According to r2SCAN+rVV10, the (001) surface of Ta2Te [P4/nmm] has a work function of 3.79 eV.

According to r2SCAN meta-GGA, the (001) surface of orthorhombic MoPd₃ [Pmmn] has a work function of 4.89 eV.

At the r2SCAN meta-GGA level, the (10-1) surface of monoclinic Ho₂Mo₂C₃ [C2/m] shows a work function of 4.24 eV.

According to r2SCAN meta-GGA, the (110) surface of Zr3Te [I-4] has a work function of 3.22 eV.